According to PET-MAD-S 1.6 (machine-learned potential), MoTiSi2 in No. 26 has a formation energy of -0.55 eV/atom.